Calculated properties

With DFT (PBEsol), we obtain for Mn3CuAu2Sn2 in Amm2 a calculated band gap E_g of 0.00 eV.

Calculations on GaAl2PAs2 in I-4m2, tetragonal ((001) biaxial strain, ε_∥ = +3%, ε_⊥ = 0) with DFT (PBE) yield a calculated band gap E_g of 0.94 eV.

Calculations on Ti3Ni3Al2 in Pm, monoclinic with DFT (PBE) yield a calculated band gap E_g of 0.00 eV.

With DFT (r2SCAN), we obtain for LiPt in P2_13, cubic a calculated band gap E_g of 0.00 eV.

With PBE0@PBE, we obtain for α-stannous pyrophosphate (under biaxial strain of +1.5% in the (001) plane) a calculated band gap E_g of 5.06 eV.

With DFT (PBE), we obtain for Li2MnCo3O8 in R3m a calculated band gap E_g of 0.00 eV.

With PBE0@PBE, we obtain for B6N5As in R32, rhombohedral a calculated band gap E_g of 3.08 eV.

With GW (G₀W₀@PBE), we obtain for Sb2Se2Te in R-3m (-1.5% uniaxial strain along [1-100]) a calculated band gap E_g of 0.30 eV.

With DFT (PBEsol), we obtain for Ge6SeTe5 in Cm, monoclinic ((001) biaxial strain, ε_∥ = +2%, ε_⊥ = 0) a calculated band gap E_g of 0.38 eV.

Calculations on Ga2AlAs3 in P3m1, trigonal with HSE03 yield a calculated band gap E_g of 1.53 eV.

With DFT (PBE), we obtain for Ni4AgCuSn2 in P4/mmm, tetragonal (under biaxial strain of -3% in the (100) plane) a calculated band gap E_g of 0.00 eV.

With HSE06@PBE, we obtain for ordered Cs0.5Rb0.5InBr0.5Cl2.5 in Imm2, orthorhombic a calculated band gap E_g of 1.74 eV.